monoclinic O<sub>2</sub>Zr, Sb<sub>Zr</sub>, net spin moment: 1 μB for charge 0, 0 μB for charge -1 | DFT (r2SCAN) (remark: one charge is never the lowest (negative U); this method missed its lab check) | acceptor level (0/-) above E<sub>v</sub>: 2.19 eV | acceptor level (0/-) below E<sub>c</sub>: 1.96 eV
amorphous SiO<sub>2</sub> with 4.1 OH groups/nm², N atom (in C11H24N3Zr; bonded to H, 2 C and Zr; donating an H bond to O) of reacted ZrCp(NMe2)3 (turned into C11H24N3Zr (with H from the slab, on O)), adsorbed at a surface density of 0.69 × 10¹⁴ per cm² | PBEsol ΔSCF on r²SCAN+rVV10 geometries (remark: not checked against measurements; one small patch, and a learned potential made the glass; the surface is metastable, as it has a lower form; other products may be lower) | N 1s chemical shift relative to N bonded to 2 C and Zr in gaseous cyclopentadienyltris(dimethylamido)zirconium, averaged over 3 such atoms: 1.83 eV
Al<sub>6</sub>Re (Cmcm, No. 63), (V<sub>Al</sub>–O<sub>i</sub>) defect complex, Al vacancy, Wyckoff position 8f | DFT-PBEsol (remark: not checked against measurements; only metastable, as the same atoms are lower as a pair) | ΔE<sub>f</sub> relative to the most stable O site (Al-rich limit set by E<sub>f</sub> = 0 for a native defect): 1.67 eV | ΔE<sub>f</sub> relative to the most stable O site (Re-rich limit set by E<sub>f</sub> = 0 for a native defect): 1.24 eV | formation energy above that of the most favorable O site, for chemical potentials at the middle of their allowed range: 1.46 eV
Ge(100)-(2×1), with one OH and one H on each dimer, and every OH on the same side of the row, Ti atom (in C6H18N3Ti; bonded to 3 N, and to O of the surface) of the adsorbed product of the step O-H* + Ti(NMe2)4 → O-Ti(NMe2)3* + HNMe2, coverage 0.78 per nm² | PBEsol ΔSCF on r²SCAN+rVV10 geometries (remark: not checked against measurements; the product may have lower forms; less sure, as electrons probably drifted into a level that the hole pulls down; less sure for a transition metal in a compound) | core-level Ti 2p3/2 binding-energy shift (relative to Ti bonded to 4 N in gaseous Ti(NMe2)4): -0.25 eV
monoclinic HfO<sub>2</sub>(-111) ALD starting surface with 2.3 terminal hydroxyls and 2.3 bridging hydroxyls (OH) per nm², reaction O-H* + Ru(EtCp)2 → O-Ru(EtCp)* + EtCpH (first ligand exchange), slab model with a 1.31 nm² lateral cell | rev-vdW-DF2//r²SCAN+rVV10 (remark: r2SCAN+rVV10 missed its lab check on barriers; the path ends above the lowest product, and the step's own rise may be far lower; the reference surface relaxed to a lower form) | overall energy barrier including desorption (largest rise from any state to a later one): 2.72 eV
amorphous multicomponent oxide with In, Ga and Zn cations in a mole ratio of 3:2:1, O atom (bonded to 2 In, 1 Ga and 1 Zn; 2.75 Å from the defect) at an O vacancy holding one H (charge -1; as H on metal; the missing O was bonded to 2 In, 1 Ga and 1 Zn; nearest metals Ga at 1.6 Å, In at 2.1 Å, In at 2.2 Å, Zn at 2.9 Å and Zn at 3.0 Å) | DFT (r2SCAN) (remark: such values missed their lab check; a learned potential made the glass; it may ionize in a larger cell; metals trap two of the electrons, and in HSE06 such forms are almost never as stable as charge +1) | ¹⁷O quadrupole coupling constant (C_Q): -3.82 MHz | EFG asymmetry parameter η: 0.38
the reaction CH2CH(CH2)NC(CH3)NC(CH2)CH2* → CH3CNCH(CH2)CH2* + CH2C(CH2)N* on Al-terminated NiAl(100) | harmonic transition-state theory on r²SCAN+rVV10//rev-vdW-DF2 (remark: the same calculation in rev-vdW-DF2 missed its lab check on barriers) | 200 °C forward rate constant, log10(k/s⁻¹): 2.4 | 300 °C forward rate constant, log10(k/s⁻¹): 4.2 | 400 °C forward rate constant, log10(k/s⁻¹): 5.5 | base-10 logarithm of the per-site reverse rate constant in s⁻¹ at 300 °C and unit coverages: -3.5
β-Si<sub>3</sub>N<sub>4</sub>(0001) with 6.0 F per nm² and 6.0 NH per nm², recoil ejection of SiF from the surface, kick 50° from the outward normal at a random open azimuth to the group SiF as a whole, which has 3 Si-N bonds to the surface and whose Si lies 1.28 Å below the highest atom, 1.50 nm² cell at 0 K, one trajectory after a recoil of 27.73 eV | r²SCAN molecular dynamics | potential energy change at 7.63 fs: 5.42 eV | potential energy change at 16.32 fs: 9.66 eV | potential energy change at 26.3 fs: 11.38 eV | potential energy change at 38.73 fs: 14.40 eV | potential energy change at 53.32 fs: 15.36 eV | potential energy change at 70.2 fs: 16.56 eV
periclase (MgO), (Sc<sub>Mg</sub>–Ga<sub>Mg</sub>) defect complex, charge +1, spin 1/2, about C2v symmetry, nucleus: Mg with 6 O at 2.07 to 2.11 Å, 4.24 Å from the atom with the most spin, mean of 2 alike | DD-PBE0 on HSE06 geometries (remark: this charge is never the stable one) | magnesium-25 quadrupole coupling constant eQV_zz/h: -1.84 MHz | Voronoi spin population of the atom: 0.008 electrons
amorphous multicomponent oxide with In, Ga and Zn cations in a mole ratio of 10:1:1, O atom (of a hydroxyl; neighbours In at 2.25 Å (which has 6 O), In at 2.27 Å (6 O), In at 2.28 Å (6 O); H at 0.983 Å; 0.98 Å from the defect) at interstitial H (charge +1; as a hydroxyl; nearest metals In at 2.8 Å, In at 2.9 Å, In at 2.9 Å, In at 3.0 Å and In at 3.0 Å) | LAK ΔSCF on r²SCAN geometries (remark: a learned potential made the glass; includes a lasting rearrangement of the glass; without the cell's charged background, about 0.2 eV higher per unit of positive charge) | ΔBE(O 1s) relative to the O mean in the defect-free film: 1.36 eV
the reaction Si3H8* → SiH3SiH2* + SiH3* on Co/Si-terminated CoSi(100) precovered with 1.9 (Cp) per nm², 1.56 nm² cell | optB88-vdW//rev-vdW-DF2 (remark: the same calculation in rev-vdW-DF2 missed its lab check on clean surfaces' barriers; an adsorbate has partly split; an adsorbed state may be short-lived; it may split as it lands) | E<sub>TS</sub> − E<sub>IS</sub>, with the adsorbed reactant as initial state: 0.35 eV
reaction Ir(C2H4)2(acac)* → Ir(CH3C(O)CC(CH3)O)(C2H4)2* + H* on Ir(111) precovered with 7.4 Si per nm², 1.61 nm² cell, acac: acetylacetonate | r²SCAN+rVV10//rev-vdW-DF2 (remark: the same calculation in rev-vdW-DF2 missed its lab check on clean surfaces' barriers; the clean surface's value is doubtful) | difference in gas-referenced transition-state energy between the covered and clean surfaces (covered − clean): -0.11 eV
amorphous multicomponent oxide with In, Ga and Zn cations in a mole ratio of 1:2:1, O atom (bonded to 1 In, 1 Ga and 1 Zn; 3.97 Å from the defect) at an O vacancy holding one H (charge +1; as H on metal; the missing O was bonded to 2 In and 1 Ga; nearest metals Ga at 1.9 Å, In at 2.3 Å, In at 2.3 Å, Zn at 3.0 Å and In at 3.7 Å) | LAK on r²SCAN geometries (remark: such values missed their lab check; a learned potential made the glass) | ¹⁷O quadrupole coupling constant (C_Q): 4.15 MHz
ZrCl<sub>4</sub> on fluorine-treated hexagonal La<sub>2</sub>O<sub>3</sub>(0001), F density 15.0 nm⁻², coverage 0.83 × 10¹⁴ cm⁻², molecular state | r²SCAN+rVV10 (remark: one of several forms of this termination; the surface is metastable, as it has a lower form; a bond of the surface opens) | E<sub>def</sub>(surface): 1.64 eV | adsorbate distortion energy: 1.39 eV | adsorbate-surface interaction energy E<sub>int</sub> at the adsorbed geometry: -4.85 eV | nonlocal dispersion contribution to the adsorption energy: -0.50 eV | change in zero-point vibrational energy on adsorption: 0.03 eV | highest harmonic wavenumber of the adsorbate: 403 cm-1
amorphous HfO2 on monolayer MoS2, O atom (bonded to 1 O at 1.46 Å and 3 Hf at 2.09 to 2.29 Å; 1.5 Å from the defect's centre; 2.4 Å into the amorphous HfO2 from the interface) at an O dangling bond (backed by three Hf) (charge +1; 1.5 Å into the amorphous HfO2 from the interface) in a stack | HSE06 on HSE06+D3(BJ) geometries (remark: one small model of the interface; the defect has rebonded away from its first site) | ground-state intrinsic atomic orbital (IAO) charge on the oxygen atom: -0.42 e
GaSb (110) surface, otherwise clean, reaction CH3* → CH2* + H* (decomposition of an adsorbed fragment; the group's H moves to a surface Ga atom that is two bonds from its site, and its C atom bonds to a surface Sb atom that is bonded to its site) at two bonded surface atoms (Ga-CH3 and Sb-H), slab model with a 1.58 nm² lateral cell | HSE06-D3(BJ)//r²SCAN+rVV10 (remark: r2SCAN+rVV10 missed its lab check on barriers; a structure isn't fully relaxed) | activation energy: 3.38 eV | barrier for the reverse reaction: 2.10 eV